Computed values

[r2SCAN + spin-orbit coupling] Ca4P2O in I4/mmm, electrons: thermoelectric power at 900 K and a carrier density of 1e+18 cm⁻³ = -523 μV/K, thermoelectric power at 900 K and a carrier density of 1e+19 cm⁻³ = -327 μV/K, thermoelectric power at 900 K and a carrier density of 1e+20 cm⁻³ = -150 μV/K
[HSE06 + spin-orbit coupling] tetragonal LaBiO2Te in I4mm, electron carriers: thermoelectric power at 900 K and a carrier density of 1e+18 cm⁻³ = -501 μV/K, thermoelectric power at 900 K and a carrier density of 1e+19 cm⁻³ = -369 μV/K, thermoelectric power at 900 K and a carrier density of 1e+20 cm⁻³ = -210 μV/K, thermoelectric power at 900 K and a carrier density of 1e+21 cm⁻³ = -91 μV/K
[r2SCAN + spin-orbit coupling] rhombohedral LaAgSeS in R-3m, electron carriers: thermoelectric power at 900 K and a carrier density of 1e+18 cm⁻³ = -621 μV/K, thermoelectric power at 900 K and a carrier density of 1e+19 cm⁻³ = -425 μV/K, thermoelectric power at 900 K and a carrier density of 1e+20 cm⁻³ = -243 μV/K, thermoelectric power at 900 K and a carrier density of 1e+21 cm⁻³ = -118 μV/K
[HSE06 + spin-orbit coupling] YAlO3 in Pnma, holes: thermoelectric power at 900 K and a carrier density of 1e+18 cm⁻³ = 843 μV/K, thermoelectric power at 900 K and a carrier density of 1e+19 cm⁻³ = 645 μV/K, thermoelectric power at 900 K and a carrier density of 1e+20 cm⁻³ = 447 μV/K, thermoelectric power at 900 K and a carrier density of 1e+21 cm⁻³ = 255 μV/K